Computed values

Crystal  Symmetry  Case  Functional  Remark  Result
amorphous SiO2 surface with OH at an areal density of 4.1 nm⁻²  -  surface O atom (bonded to Si, and to Mg of the adsorbate; 2.0 Å below the adsorbate-free surface's top heavy atom) beside the adsorbed product of the step O-H* + O-Mg(C5H5)* → (O)2Mg* + CpH (earlier: MgCp2 binds at O-H and loses Cp as CpH), coverage 0.69 per nm²  HSE06 ΔSCF on r2SCAN+rVV10 geometries  its lab check passed, but had no case like this; one small patch, and a learned potential made the glass; the surface is metastable, as it has a lower form; the product may have lower forms  O 1s core-level binding energy (CLBE, from the surface's pre-adsorption vacuum level, aligned to one measured peak) 535.88 eV; O 1s relative binding energy (substrate line set to zero) -2.29 eV
a-Al2O3 slab with 7.2 surface OH per nm²  -  reaction [C2H5O]* + Mo(PhEt)2 → [C2H5O]Mo(PhEt)* + PhEt (Mo(PhEt)2 = bis(ethylbenzene)molybdenum) at a full inhibitor layer of ethanol (bound by EtOH + OH* → C2H5O* + H2O; 5.4 per nm²), less one molecule per cell,, 1.11 nm² cell, gas at 10 Pa  transition-state theory on optB88-vdW//r2SCAN+rVV10  not checked against measurements; crowded by its periodic images; from a constrained structure, not a true saddle; one patch of a glass that a learned potential made; the slab has a lower form; the top may be a constrained point on the way into the layer; with estimated vibrations  Arrhenius parameter Ea for the rate constant from the adsorbed state at 250 °C 3.04 eV; log10 of the surface reaction rate constant relative to the adsorbed state, k in s⁻¹, T = 250 °C -17.1
amorphous-phase InGaZnO4  -  O atom (bonded to 2 Ga and 1 Zn; 3.25 Å from the defect) at an O vacancy (charge 0; the missing O was bonded to 1 Ga and 2 Zn; nearest metals Zn at 1.6 Å, Ga at 1.7 Å, Zn at 1.8 Å, Zn at 2.7 Å and Zn at 3.3 Å)  HSE06 on r2SCAN geometries  such values missed their lab check; a learned potential made the glass  ¹⁷O quadrupolar coupling constant C_Q 5.31 MHz
Si(OSiH3)(SiH3)(OH)-H in water  -  before any attack on the bond shown by the dash  ωB97M-V/SMD//B3LYP-D4  -  Wiberg bond order between the central Si and the leaving H 0.89; intrinsic atomic orbital (IAO) charge on the Si center 1.25 e; q_IAO(leaving H) -0.18 e; HOMO level -9.760 eV; ε_LUMO (orbital may be diffuse) 0.851 eV
gas-phase dissociative electron attachment e⁻ + W(NtBu) → W + NtBu⁻  -  -  PBE0-D3(BJ)//ωB97X-D3(BJ)  not checked against measurements; a ground state's spin is unsure  reaction threshold energy from thermochemistry at 0 K 4.77 eV
amorphous In-Ga-Zn-O (In:Ga:Zn = 3:1:1)  -  Ga atom (bonded to 4 O and 1 H; to 4 O without the defect; 1.83 Å from the defect) at an O vacancy holding two H (charge 0; as two H on metals; the missing O was bonded to 1 In and 3 Zn; nearest metals Zn at 1.9 Å, Zn at 2.1 Å, In at 2.1 Å, Zn at 2.8 Å and Zn at 3.3 Å)  LAK on r2SCAN geometries  such values missed their lab check; a learned potential made the glass  NQCC C_Q for Ga-71 -22.5 MHz
amorphous In-Ga-Zn-O (In:Ga:Zn = 4:2:3)  -  In atom (bonded to 6 O; 3.41 Å from the defect) at an O vacancy holding one H (charge +1; as H on metal; the missing O was bonded to 2 In and 1 Ga; nearest metals Ga at 1.6 Å, In at 2.1 Å, In at 2.9 Å, In at 3.1 Å and Ga at 3.2 Å)  r²SCAN  not checked against measurements; a learned potential made the glass; without the cell's charged background, about 0.2 eV higher per unit of positive charge; with the core hole its sign may differ  initial-state In 1s core-level shift (CLS) from the mean In binding energy in the defect-free film -0.08 eV; initial-state In 1s core-level binding energy shift relative to the same atom in the defect-free structure -0.05 eV
amorphous In-Ga-Zn-O (In:Ga:Zn = 1:4:1)  -  O atom (neighbours Ga at 1.83 Å (which has 4 O), Ga at 1.87 Å (5 O), Ga at 2.01 Å (6 O)), defect-free, quenched sample 2  HSE06 ΔSCF on r2SCAN geometries  not checked against measurements; a learned potential made the glass  ΔBE(O 1s) relative to the O mean in the defect-free film -0.21 eV
beta-trisilicon tetranitride  P63/m, No. 176  Si_N–O_i pair, charge 0, spin 1/2, on the N site with 3 Si at a mean 1.74 Å, about C1 symmetry, nucleus: Si with 1 O at 1.65 Å and 3 N at 1.70 to 1.81 Å, 2.64 Å from the atom with the most spin  PBEsol on HSE06 geometries  this charge is never the stable one  atomic spin population (Voronoi partitioning) 0.042 electrons
amorphous Ga-Zn mixed oxide with a molar Ga-to-Zn ratio of 1:5  -  O atom (bonded to 4 Zn; to 3 Zn without the defect; 3.90 Å from the defect) at an O vacancy (charge +2; the missing O was bonded to 1 Ga and 3 Zn; nearest metals Zn at 2.3 Å, Zn at 2.4 Å, Ga at 2.7 Å, Zn at 2.7 Å and Zn at 3.2 Å)  HSE06 on r2SCAN geometries  such values missed their lab check; a learned potential made the glass  ¹⁷O quadrupolar coupling constant C_Q -2.71 MHz
reaction AlH2(SiH3)(g) + e⁻ → AlH2(g) + SiH3⁺(g) + 2e⁻  -  -  B2GP-PLYP-D3(BJ)//ωB97X-D3(BJ)  not checked against measurements  reaction threshold energy from thermochemistry at 0 K 10.94 eV
h-boron nitride  P63/mmc, No. 194  Vac_B, at the measured lattice, charge -2, spin 1/2, about Cs symmetry, nucleus: N with 3 B at 1.44 to 1.49 Å, 2.47 Å from the atom with the most spin, mean of 2 alike  HSE06  -  ¹⁴N isotropic hyperfine coupling constant 8.59 MHz; dipolar hyperfine coupling T of ¹⁴N (A∥ = A_iso + 2T) 1.32 MHz; CQ(¹⁴N) -0.18 MHz; η 0.74; atomic spin population (Voronoi partitioning) 0.021 electrons; integrated s spin density inside the atomic PAW sphere 0.003 electrons
cubic Ni3Si (trinickel silicide)  Pm-3m, No. 221  F_i diffusion, at the highest saddle for diffusion in three dimensions, F next to 4 Ni and 2 Si  r²SCAN  rough, from a coarse k-mesh  relaxation volume ΔV_rel 16.2 Å3
Ge-doped Pbcn Hf0.5Zr0.5O2 (3.12 cat.% Ge)  -  stress-free, one quasi-random Zr16Hf15GeO64 cell  r2SCAN+rVV10  not checked against measurements  computed band gap (counting any defect levels) 4.65 eV
the reaction Ir(Me-amd)* + H* → Ir* + HMe-amd* on Al/Ir-terminated IrAl(110)  -  HMe-amd: N,N'-dimethylacetamidine, Me-amd: N,N'-dimethylacetamidinate  harmonic transition-state theory on rev-vdW-DF2  this method missed its lab check on barriers  log10 of the forward rate constant in s⁻¹ at 200 °C, per site at unit coverages -2.9; log10 of the forward rate constant in s⁻¹ at 300 °C, per site at unit coverages -0.5; log10 of the forward rate constant in s⁻¹ at 400 °C, per site at unit coverages 1.2; log10 of the reverse rate constant in s⁻¹ at 300 °C, per site at unit coverages 9.5
gaseous CrO2Me2⁺  -  doublet, rearranged, cation of: dimethyldioxochromium  ωB97X-D3(BJ)  -  Hirshfeld partial charge on chromium 0.97 e; least positive Hirshfeld charge at a single O center -0.21 e; maximum Hirshfeld partial charge among the O atoms -0.17 e; unpaired spin population on chromium from Hirshfeld analysis 1.16; lowest spin population on an individual oxygen atom from Hirshfeld analysis -0.13; highest Hirshfeld spin population among the oxygen atoms 0.02
graphite(0001)  -  one impact of a neutral 66 eV Ar atom, incident along the normal, on a line that passes 0.70 Å from C at the top and 0.72 Å from C at the top, slab at 0 K  RPBE molecular dynamics  not checked against measurements; the slab relaxed to another structure in this functional; one trajectory, not a mean  maximum penetration depth of Ar below the topmost surface atom (negative if above it) 6.38 Å; greatest recoil energy of any of the slab's atoms 11.91 eV
2H-aluminium nitride  -  C_Al, charge -1, atom: C with 3 N at 1.58 to 1.59 Å and 2 Al at 2.21 to 2.23 Å, part of the defect  r²SCAN  -  QTAIM atomic charge of C in the ground state 0.18 e
gaseous RuF(OH)  -  name: fluoro(hydroxo)ruthenium  ωB97M-V without VV10//ωB97X-D3(BJ)  -  net dipole moment 2.18 D
hydrogen-terminated silicon (100)-(2×1) with one hydrogen atom at each end of every dimer  -  band of the rock of CH3 bonded to C (mixed with the C-C stretch of CH2 bonded to C and Si; C-C stretch of CH3 bonded to C; the 2nd highest in wavenumber of 3 such; one mode per cell) at the reacting site after the step Si-H* + Si(nPr)Cl3 → Si-Si(nPr)Cl2* + HCl, 1.2 nm² cell  r2SCAN+rVV10  the product may have lower forms  fraction of the band's vibrational character from the assigned motion 34 %
4H-carborundum  P63mc, No. 186  B_C–H_i pair, 4H polytype, charge 0, on the C site with 4 Si at 1.89 Å, atom: B with 1 H at 1.18 Å and 4 Si at 1.94 to 2.03 Å, part of the defect  r²SCAN  -  QTAIM atomic charge of B in the ground state -1.27 e
an extra Ca atom in fluorosilicate glass (SiOF) with 7% F  -  Fermi level at mid-gap  r2SCAN+rVV10 on r2SCAN geometries  not checked against measurements; the glass is a bond-switching model  equilibrium charge state 2 e
gaseous Si(OMe)3(StBu)  -  name: (tert-butanethiolato)trimethoxysilane  r2SCAN-D4//ωB97X-D3(BJ)  not checked against measurements  IE_v 8.54 eV; IP_ad 8.05 eV; AEA (anion consists of loosely bound fragments) 0.59 eV; vertical photodetachment energy of the anion (loosely associated fragments) 3.14 eV
gas-phase reaction Rh(C5Me5)(CO)2 + NH3 → Rh(NH2)(CO)2 + C5Me5H  -  -  transition-state theory on ωB97M-V//PBE0-D3(BJ)  not checked against measurements; the saddle lies below the separated products; the barrier from the reactants' complex may be much higher  log10 of the pseudo-first-order rate constant in s⁻¹ at 100 Pa of co-reactant and 200 °C -14.7; log10 of the pseudo-first-order rate constant in s⁻¹ at 100 Pa of co-reactant and 300 °C -11.8; log10 of the pseudo-first-order rate constant in s⁻¹ at 100 Pa of co-reactant and 400 °C -9.8
HfSiO4  I41/amd  vacancy of Hf next to interstitial H, charge 0, spin 1/2, about C1 symmetry, nucleus: Hf with 8 O at 2.11 to 2.26 Å, 4.59 Å from the atom with the most spin  DD-PBE0 on HSE06 geometries  this charge is never the stable one; the isotropic part lacks core polarization  isotropic component of the ¹⁷⁷Hf hyperfine tensor -1.41 MHz; axial hyperfine constant b of hafnium-177 with A∥ = a + 2b -0.06 MHz
Y-doped rutile TiO2 with 1 Y replacing Ti and 1 interstitial H per 16 formula units  -  lowest arrangement found, stress-free, space group P1  LDA  not checked against measurements; the rutile cell can't hold a distortion that may lower it  computed band gap 1.93 eV
Rh(111) slab with adsorbed atomic P  -  -  RPBE//rev-vdW-DF2  the same calculation in rev-vdW-DF2 missed its lab check  energy of formation from PH3(g) and H2(g) -1.78 eV
SiH2Cl2 on the (111) surface of molybdenum  -  -  RPBE//rev-vdW-DF2  the same calculation in rev-vdW-DF2 missed its lab check; some starts fell apart, so it may be short-lived  Ead (negative = bound) -1.14 eV; ΔEf (vs. HCl(g), SiH4(g), H2(g)) -2.57 eV
monoclinic Al7BN8  Cm, No. 8  Be_B, an ordered alloy, with the pure elements as reservoirs  r2SCAN with HSE06 band edges  not checked against measurements  formation energy with the Fermi level at midgap -1.04 eV; thermodynamically stable charge state at EF = E_VBM + Eg/2 -1 e
β-Ga2O3  C2/m  F on O's site, on the 4i site with 3 Ga neighbours at a mean 1.91 Å  HSE06  this method missed its lab check  maximum stable charge state 1 e; q_min (lowest stable charge state) 0.00 e
cubic TiN (titanium mononitride)  Fm-3m, No. 225  oxygen trapped by the titanium vacancy, O next to 3 Ti and 4 N, including the vacancy's formation, O taken from O2 gas, removed Ti referred to the pure element  RPBE on rescaled r2SCAN geometries  not checked against measurements  dissolution energy neglecting zero-point vibrations 4.39 eV; energy of solution corrected for zero-point vibrations using r2SCAN frequencies 4.45 eV
diamond-cubic germanium  -  Pt_Ge, at the measured lattice, charge -2, atom: Ge with 1 Pt at 2.36 Å and 3 Ge at 2.42 to 2.49 Å, 2.4 Å from the defect  r²SCAN  -  QTAIM atomic charge of Ge in the ground state 0.28 e; Bader charge difference Δq of Ge (defective minus pristine crystal) 0.28 e